Calculated properties

(Zn, Nb) co-doped BaTiO3 perovskite (1 Zn and 2 Nb on Ti sites per 8 f.u.), most favorable arrangement found, cell and ions relaxed, space group Cm (No. 8), referred to pseudo-cubic axes a ≤ b ≤ c
functional: PBEsol
remark: the same calculation in r2SCAN+rVV10 missed its lab check; the cell is polar, so this may be a frozen ferroelectric's response
frequency of the soft mode polarized along a: 93 cm⁻¹
wavenumber of the soft transverse optical phonon polarised along b: 126 cm⁻¹
ω_soft (E ∥ c): 126 cm⁻¹
fraction of the a-axis ionic permittivity due to the soft mode: 0.27
soft-mode fraction of the ionic dielectric constant along b: 0.17
soft-mode fraction of the ionic dielectric constant along c: 0.17

rocksalt BaO with 4 Ba replaced by Ca in a supercell of 16 formula units, single SQS, zero stress, space group P1, pseudocubic axes with a ≤ b ≤ c
functional: r2SCAN+rVV10
remark: this method missed its lab check; the cell is polar, so this may be a frozen ferroelectric's response
frequency of the soft mode polarized along a: 49 cm⁻¹
wavenumber of the soft transverse optical phonon polarised along b: 62 cm⁻¹
ω_soft (E ∥ c): 125 cm⁻¹
fraction of the a-axis ionic permittivity due to the soft mode: 0.21
soft-mode fraction of the ionic dielectric constant along b: 0.14
soft-mode fraction of the ionic dielectric constant along c: 0.31

Zn-substituted perovskite BaZrO3 (1 Zn on Ba sites per 8 formula units), relaxed to zero stress, space group P1, pseudocubic lattice a ≤ b ≤ c
functional: PBEsol
remark: the same calculation in r2SCAN+rVV10 missed its lab check; the cell is polar, so this may be a frozen ferroelectric's response
frequency of the soft mode polarized along a: 219 cm⁻¹
wavenumber of the soft transverse optical phonon polarised along b: 192 cm⁻¹
ω_soft (E ∥ c): 201 cm⁻¹
fraction of the a-axis ionic permittivity due to the soft mode: 0.11
soft-mode fraction of the ionic dielectric constant along b: 0.19
soft-mode fraction of the ionic dielectric constant along c: 0.10

rocksalt SrO with 1 Sr replaced by Mg in a supercell of 16 formula units, fully relaxed, R3m, pseudocubic setting, a ≤ b ≤ c
functional: LDA
remark: the same calculation in r2SCAN+rVV10 missed its lab check
frequency of the soft mode polarized along a: 210 cm⁻¹
wavenumber of the soft transverse optical phonon polarised along b: 210 cm⁻¹
ω_soft (E ∥ c): 210 cm⁻¹
fraction of the a-axis ionic permittivity due to the soft mode: 0.14
soft-mode fraction of the ionic dielectric constant along b: 0.14
soft-mode fraction of the ionic dielectric constant along c: 0.14

perovskite-phase CaTiO3 with Na occupying 1 of the Ca sites and F occupying 1 of the O sites in 8 formula units, lowest in energy of the configurations tested, no applied stress, space group Pm, referred to pseudocubic axes a ≤ b ≤ c
functional: r2SCAN+rVV10
remark: this method missed its lab check; the perovskite cell's tilts and polarity may come from its cation order; the cell is polar, so this may be a frozen ferroelectric's response; its force constants are noisier than usual
frequency of the soft mode polarized along a: 87 cm⁻¹
wavenumber of the soft transverse optical phonon polarised along b: 62 cm⁻¹
ω_soft (E ∥ c): 140 cm⁻¹
fraction of the a-axis ionic permittivity due to the soft mode: 0.71
soft-mode fraction of the ionic dielectric constant along b: 0.16
soft-mode fraction of the ionic dielectric constant along c: 0.21

rock-salt MgO with 2 Ga on Mg sites and 1 Mg vacancy in a 16-formula-unit supercell, most stable configuration found, fully relaxed, I4/mmm symmetry, pseudocubic a ≤ b ≤ c
functional: r2SCAN+rVV10
remark: this method missed its lab check
frequency of the soft mode polarized along a: 370 cm⁻¹
wavenumber of the soft transverse optical phonon polarised along b: 370 cm⁻¹
ω_soft (E ∥ c): 164 cm⁻¹
fraction of the a-axis ionic permittivity due to the soft mode: 0.18
soft-mode fraction of the ionic dielectric constant along b: 0.18
soft-mode fraction of the ionic dielectric constant along c: 0.33

Pb-doped Sr4Ti3O10 (Ruddlesden-Popper phase, 2 Sr replaced per 2 formula units), most stable configuration found, zero-stress relaxation, SG P-1, axes a ≤ b as in the ideal Ruddlesden-Popper cell
functional: r2SCAN+rVV10
remark: this method missed its lab check; functionals disagree on whether it's polar
frequency of the soft mode polarized along a: 87 cm⁻¹
wavenumber of the soft transverse optical phonon polarised along b: 38 cm⁻¹
ω_soft (E ∥ c): 70 cm⁻¹
fraction of the a-axis ionic permittivity due to the soft mode: 0.52
soft-mode fraction of the ionic dielectric constant along b: 0.82
soft-mode fraction of the ionic dielectric constant along c: 0.29

perovskite-phase CaTiO3 with Na occupying 2 of the Ca sites and Nb occupying 2 of the Ti sites in 8 formula units, single SQS, zero stress, space group P1, pseudocubic axes with a ≤ b ≤ c
functional: r2SCAN+rVV10
remark: this method missed its lab check; the perovskite cell's tilts and polarity may come from its cation order; the cell is polar, so this may be a frozen ferroelectric's response; its force constants are noisier than usual
frequency of the soft mode polarized along a: 65 cm⁻¹
wavenumber of the soft transverse optical phonon polarised along b: 87 cm⁻¹
ω_soft (E ∥ c): 94 cm⁻¹
fraction of the a-axis ionic permittivity due to the soft mode: 0.55
soft-mode fraction of the ionic dielectric constant along b: 0.35
soft-mode fraction of the ionic dielectric constant along c: 0.19

perovskite SrZrO3 with 1 Mg substituting for Zr and 1 O vacancy per 8 formula units, minimum-energy configuration among those sampled, fully optimized, P1 symmetry, a ≤ b ≤ c in pseudocubic notation
functional: r2SCAN+rVV10
remark: this method missed its lab check
frequency of the soft mode polarized along a: 125 cm⁻¹
wavenumber of the soft transverse optical phonon polarised along b: 211 cm⁻¹
ω_soft (E ∥ c): 222 cm⁻¹
fraction of the a-axis ionic permittivity due to the soft mode: 0.10
soft-mode fraction of the ionic dielectric constant along b: 0.10
soft-mode fraction of the ionic dielectric constant along c: 0.17

NaCl-type MgO supercell (16 f.u.) with 1 Zr and 2 Li substituting for Mg, most favorable arrangement found, cell and ions relaxed, space group Cm (No. 8), referred to pseudo-cubic axes a ≤ b ≤ c
functional: r2SCAN+rVV10
remark: this method missed its lab check
frequency of the soft mode polarized along a: 327 cm⁻¹
wavenumber of the soft transverse optical phonon polarised along b: 323 cm⁻¹
ω_soft (E ∥ c): 327 cm⁻¹
fraction of the a-axis ionic permittivity due to the soft mode: 0.09
soft-mode fraction of the ionic dielectric constant along b: 0.14
soft-mode fraction of the ionic dielectric constant along c: 0.12

rock-salt MgO with 1 Sc for Mg and 1 N for O in 16 formula units, lowest arrangement found, stress-free, space group I4mm, pseudocubic axes a ≤ b ≤ c
functional: PBEsol
remark: the same calculation in r2SCAN+rVV10 missed its lab check
frequency of the soft mode polarized along a: 377 cm⁻¹
wavenumber of the soft transverse optical phonon polarised along b: 377 cm⁻¹
ω_soft (E ∥ c): 353 cm⁻¹
fraction of the a-axis ionic permittivity due to the soft mode: 0.60
soft-mode fraction of the ionic dielectric constant along b: 0.60
soft-mode fraction of the ionic dielectric constant along c: 0.34

rutile-phase TiO2 doped substitutionally with 2 In in place of Ti and interstitially with 2 H per 8 formula units, lowest-energy config. found, stress = 0, SG Pm, ideal rutile axes a ≤ b
functional: LDA
remark: the same calculation in r2SCAN+rVV10 missed its lab check; undoped rutile TiO2 comes out much too soft
frequency of the soft mode polarized along a: 111 cm⁻¹
wavenumber of the soft transverse optical phonon polarised along b: 111 cm⁻¹
ω_soft (E ∥ c): 122 cm⁻¹
fraction of the a-axis ionic permittivity due to the soft mode: 0.18
soft-mode fraction of the ionic dielectric constant along b: 0.25
soft-mode fraction of the ionic dielectric constant along c: 0.15